Calculated properties

compound & space group & method & result \\
\hline
LaZnBi2 & I4/mmm, No. 139 & r2SCAN+rVV10 & occupied Bi 6s band center relative to the Fermi level -11.40 eV; bismuth 6p occupation number per atom 3.6; occupied Bi 6p band center relative to the Fermi level -3.03 eV \\
SnV4Se8 & C2/m, No. 12 & r²SCAN & occupied Se 4p band center relative to the Fermi level -3.12 eV \\
Y2TeSe & R3m, No. 160 & r2SCAN+rVV10 & occupied Se 4p band center relative to the Fermi level -5.42 eV \\
La8Bi4SbTe3 & R-3m, No. 166 & r2SCAN+rVV10 & occupied Te 5s band center relative to the Fermi level -12.09 eV; tellurium 5p occupation number per atom 4.4; occupied Te 5p band center relative to the Fermi level -3.88 eV \\
Y2GaBi & Cmcm & r2SCAN+rVV10 & occupied Bi 6s band center relative to the Fermi level -10.98 eV; bismuth 6p occupation number per atom 3.8; occupied Bi 6p band center relative to the Fermi level -2.43 eV \\
Cu2GeTe2 & C2/c, No. 15 & r2SCAN+rVV10 & occupied Te 5s band center relative to the Fermi level -11.93 eV; tellurium 5p occupation number per atom 4.4; occupied Te 5p band center relative to the Fermi level -3.61 eV \\
LaAg2As2 & I4/mmm, No. 139 & r²SCAN & occupied As 4s band center relative to the Fermi level -11.00 eV; arsenic 4p occupation number per atom 3.8; occupied As 4p band center relative to the Fermi level -3.16 eV \\
La4Sb2AsP & P2/m, No. 10 & r2SCAN+rVV10 & occupied Sb 5p band center relative to the Fermi level -1.48 eV; arsenic 4s occupation number per atom 1.5; occupied As 4s band center relative to the Fermi level -9.82 eV; arsenic 4p occupation number per atom 3.9; occupied As 4p band center relative to the Fermi level -1.85 eV; phosphorus 3p occupation number per atom 4.0 \\
KThCu2P2 & P-3m1, No. 164 & r²SCAN & occupied Cu 3d band center relative to the Fermi level -3.66 eV; phosphorus 3p occupation number per atom 4.1; occupied P 3p band center relative to the Fermi level -3.39 eV \\
Sn3AsTeSe & P2_1/m, No. 11 & r2SCAN+rVV10 & occupied As 4p band center relative to the Fermi level -3.22 eV; tellurium 5s occupation number per atom 1.8; occupied Te 5s band center relative to the Fermi level -11.36 eV; tellurium 5p occupation number per atom 4.3; occupied Te 5p band center relative to the Fermi level -2.88 eV; selenium 4p occupation number per atom 4.5 \\
Zr2SnGeTe2 & P-4m2, No. 115 & r²SCAN & occupied Ge 4s band center relative to the Fermi level -8.86 eV; germanium 4p occupation number per atom 2.9; occupied Ge 4p band center relative to the Fermi level -3.39 eV; tellurium 5s occupation number per atom 1.7; occupied Te 5s band center relative to the Fermi level -12.20 eV; tellurium 5p occupation number per atom 4.3 \\
Na3PaHf2Te6 & P-1, No. 2 & r2SCAN+rVV10 & occupied Te 5s band center relative to the Fermi level -11.92 eV; tellurium 5p occupation number per atom 4.6; occupied Te 5p band center relative to the Fermi level -3.56 eV \\
La2AsTe & R-3m, No. 166 & r2SCAN+rVV10 & occupied As 4p band center relative to the Fermi level -2.62 eV; tellurium 5s occupation number per atom 1.6; occupied Te 5s band center relative to the Fermi level -11.94 eV; tellurium 5p occupation number per atom 4.4; occupied Te 5p band center relative to the Fermi level -3.66 eV \\
Ca3LaTe4 & I4/mmm, No. 139 & r2SCAN+rVV10 & occupied Te 5p band center relative to the Fermi level -3.87 eV \\
HfTiAs2 & P6_3mc, No. 186 & r²SCAN & occupied As 4p band center relative to the Fermi level -3.94 eV \\
Cu6TiTaS8 & P-4m2, No. 115 & r²SCAN & occupied S 3p band center relative to the Fermi level -3.27 eV \\